DFT results

Compound & Space group & Case & Functional & Remark & Result \\
\hline
stannite-type Cu2FeGeSe4 & - & - & DFT (r2SCAN) & - & K0 68 GPa \\
RhAs2O6 & P4_2/mnm & - & DFT (r2SCAN) & - & shear elastic modulus 97 GPa; Young's modulus 253 GPa \\
Fe2Co3Al & P-3m1 & - & DFT (r2SCAN) & - & formation energy from the elements -0.3 eV atom⁻¹ \\
HgCd2Se3 & Cc & - & Boltzmann equation in r2SCAN+rVV10 & - & lattice thermal conductivity anisotropy ratio κ_max/κ_min at room temperature (BTE, r2SCAN) 1.18; r2SCAN BTE phonon thermal conductivity κph in the direction of poorest heat conduction at room temperature 0.64 W m⁻¹ K⁻¹; mean relative phonon linewidth at room temperature (BTE, r2SCAN) 4.22 %; average κ_lat (r2SCAN+vdW, 300 K) 0.706 W m⁻¹ K⁻¹ \\
Ga2Al2SnSb2Se & Fmm2 & - & r2SCAN+rVV10 & - & volume per atom 28 Å³/atom \\
rock-salt HfC & Fm-3m & - & DFT-PBEsol & - & square-wire resistivity ρ (w = 8 nm, T = 300 K, SOC included) 45.1 μΩ-cm \\
YBiTe & Pnma & - & r2SCAN+rVV10 & - & volume per atom 30 Å³/atom \\
Cu2B2Te3Se & C2 & - & DFT (r2SCAN) & - & volume per atom 20 Å³/atom \\
TiTaC2 & I4_1/amd & - & DFT (r2SCAN) & - & total magnetic moment per atom 0.0 Bohr magnetons per atom \\
Ti6ON2 & P4_2/mnm & (211) surface plane & DFT (r2SCAN) & - & surface energy 2.5 J/m^2 \\
Ti2VO5 & C2/c & - & PBEsol+U, on the structure from r2SCAN+U & - & ε∞ 11.86 \\
PbZr2O6 & P-31m & - & B3LYP & - & formation energy from the elements -2.7 eV atom⁻¹ \\
Ta7Mo5 & Cmmm & (201) surface plane & DFT (r2SCAN) & - & surface energy 2.8 J/m^2 \\
YAuGa & Pnma & - & DFT (r2SCAN) & - & shear elastic modulus 54 GPa; Young's modulus 137 GPa \\
Zr3WN6 & Cmc21 & - & r2SCAN+rVV10 & - & maximum acousto-optical figure of merit n⁶p²/(ρv³) for longitudinal sound waves 5.99 10⁻¹⁵ s³/kg; maximum n⁷p²/(ρv) for Brillouin scattering 776 10⁻⁹ m² s/kg; dn_avg/dP 3.71 10⁻³ per GPa; max. stress optical coefficient (SOC) 6.83 per TPa \\
Ho2AlS & R-3m & - & r2SCAN+rVV10, with independent particles & - & optical constant k of the film at 365 nm 1.96; film n at 365 nm 1.96 \\
omega-RuCu2Al7 & - & (101) surface plane & DFT (r2SCAN) & - & surface energy 1.4 J/m^2 \\
Nd3Ni2Ge2 & Pbcm & - & DFT (r2SCAN) & 4f moments left out; the magnetic order is undecided & total magnetic moment per atom 0.1 Bohr magnetons per atom \\
Cu2GaAlSe2S2 & C2 & - & B3LYP & - & total (electronic + ionic) dielectric constant 9 \\
Hf2ZrN4 & C2/m & temperature: 600, bands: hse06, carriers: electrons, doping: 19 & r2SCAN's bands fitted to HSE06's (with spin-orbit coupling) & - & electronic band gap used (HSE06 hybrid functional, spin-orbit effects included) 1.83 eV \\
TbCdGa & P-62m & - & Meep, on r2SCAN & - & 193 nm extinction ratio as a wire-grid polarizer 13.3 dB; transmission of the wire grid at 193 nm 28 % \\
Ti4WIr3 & I4/mmm & (116) surface & DFT (r2SCAN) & - & surface energy 2.6 J/m^2 \\
huntite-type SmGa3(BO3)4 & - & - & DFT (r2SCAN) & - & K0 195 GPa \\
Nb3O & R-3c & - & r2SCANh & - & calculated energy gap 0.0 eV \\